crystal; system; method; remark; result
substitutional Pd on the Ti site in amorphous TiSi; site average; PBEsol on r2SCAN geometries; "not checked against measurements; a learned potential made the glass; some hops differ from the host atom's; sites were chosen for an easy hop of the host's atom"; binding energy to a neighbouring Ti vacancy (positive if they attract) 0.00 eV
substitutional Au on the Ti site in amorphous Ti₄₇N₃₃O₂₀; site average; RPBE on r2SCAN geometries; "not checked against measurements; a learned potential made the glass; some hops differ from the host atom's; some hops don't start from their lowest state; only 2 sites gave a value; sites were chosen for an easy hop of the host's atom"; "binding energy to a neighbouring Ti vacancy (positive if they attract) 0.29 eV; activation energy of the vacancy hop relative to Ti's own (barrier difference less binding) -0.21 eV"
substitutional Nb on the Ti site in amorphous Ru₅₀Ti₅₀; site average; DFT-r2SCAN; "not checked against measurements; a learned potential made the glass; only 1 site gave a value; sites were chosen for an easy hop of the host's atom"; "binding energy to a neighbouring Ti vacancy (positive if they attract) -0.05 eV; barrier to hop into a neighbouring Ti vacancy 1.14 eV"
substitutional V on the Ti site in amorphous Ti₃₈B₂₅N₃₇; site average; RPBE on r2SCAN geometries; "not checked against measurements; a learned potential made the glass; sites were chosen for an easy hop of the host's atom"; "binding energy to a neighbouring Ti vacancy (positive if they attract) -0.24 eV; barrier to hop into a neighbouring Ti vacancy 1.16 eV; activation energy of the vacancy hop relative to Ti's own (barrier difference less binding) 0.24 eV"
Sn on Ti's site in amorphous Ti47N33O20; mean over sites; PBEsol on r2SCAN geometries; "not checked against measurements; a learned potential made the glass; only 2 sites gave a value; sites were chosen for an easy hop of the host's atom"; "binding energy to a neighbouring Ti vacancy (positive if they attract) 0.13 eV; activation energy of the vacancy hop relative to Ti's own (barrier difference less binding) -0.66 eV"